At the r2SCAN+rVV10 level, cubic Bi2 F3 O1 (space group Pn$\bar{3}$m) shows a V/N of 16 Å³ per atom.
According to r2SCAN+rVV10, monoclinic Ag3 Br1 Ru4 S1 Te8 (space group P2$_{1}$) has a V/N of 23 Å³ per atom.
At the vdW-DF-cx level, tetragonal Se2 Y1 (space group P4/nmm) shows a V/N of 22 Å³ per atom.
According to DFT (r2SCAN), orthorhombic Al1 B4 Co1 (space group Cmmm) has a V/N of 8 Å³ per atom.
According to hybrid DFT (HSE06), tetragonal Cu10 Ge4 Hg1 Si1 Te20 Zn4 (space group I$\bar{4}$) has a V/N of 28 Å³ per atom.
At the DFT (r2SCAN) level, W3O6(BO3)2 (space group P-3) shows a V/N of 13 Å³ per atom.
According to r2SCAN+rVV10, orthorhombic Pt3 S4 (space group Fmmm) has a V/N of 24 Å³ per atom.
According to r2SCAN+U, trigonal F3 Li1 Mn1 (space group P$\bar{3}$c1) has a V/N of 11 Å³ per atom.